[r2SCAN meta-GGA] Ba3Y4O9 in P6322: lowest mode Grüneisen parameter among Γ-point phonons above 50 cm⁻¹ = 0.07, Gruneisen parameter of the highest-frequency Gamma-point phonon = 1.39, pressure coefficient of the highest zone-center phonon frequency = 8.57 cm⁻¹ per GPa, highest Γ-point phonon frequency without LO–TO splitting = 673 1/cm, ∂ω/∂P (highest-energy Raman-active phonon) = 6.79 cm⁻¹ per GPa, bulk modulus B under hydrostatic conditions = 109 GPa